Q: What does r2SCAN+rVV10 with HSE06 band edges give for a film of tetragonal AlGaAs2(112) [zincblende (110)] on orthorhombic Bi2GeO5(100) (remark: this method missed its lab check)?
A: The Ec(AlGaAs2) - Ec(Bi2GeO5) is 1.08 eV.

Task: estimate the r2SCAN+rVV10 result for AuAsTe (P-1).
Answer: visible light transmission (VLT) through a 10 nm film 29 %

Task: estimate the DFT-r2SCAN result for Ba5Sn2Sb (I4/mcm).
Answer: calculated Eg^dir 0.24 eV and calculated band gap including spin-orbit coupling 0.24 eV

Q: What does r2SCAN+rVV10 give for La2PtTe (R-3m)?
A: The EFG Vzz (Pt) is -4.19 ×10²¹ V/m² and the quadrupole asymmetry parameter for platinum is 0.00.

Task: estimate the r2SCAN+rVV10 shifted to the HSE06 gap result for CsAt2 (I4/mmm).
Answer: real refractive index (589 nm) 3.52

Task: estimate the r2SCAN+U result for CuMnFe4O8 (F-43m).
Answer: bare plasma frequency ωpl 0.33 eV, rms electron group velocity at EF 0.94 ×10⁵ m/s, bulk resistivity × electron mean free path 502 ×10⁻¹⁶ Ω m² and spin polarization of the current 73 %

Q: What does DFT-r2SCAN give for the 193Ir nuclear gamma resonance (NGR) spectrum of Zr3NiIr2Zn2Ga (Amm2)?
A: The Ir quadrupole splitting is 5.19 mm/s, the EFG Vzz (Ir) is 33.6 ×10²¹ V/m² and the quadrupole asymmetry parameter for iridium is 0.09.

Q: What does HSE06 + SOC give for conduction electrons in Bi4GeTe6S (P-3m1)?
A: The highest power factor normalised by the relaxation time at 300 K is 2.7 ×10¹⁰ W/(m K² s), the highest power factor normalised by the relaxation time at 600 K is 5.9 ×10¹⁰ W/(m K² s) and the highest power factor normalised by the relaxation time at 900 K is 13 ×10¹⁰ W/(m K² s).